DFT results

| formula | theory | shortest osmium-osmium distance [Å] |
|---|---|---|
| hcp Os (31-41) twin boundary | DFT (r2SCAN) | 2.47 |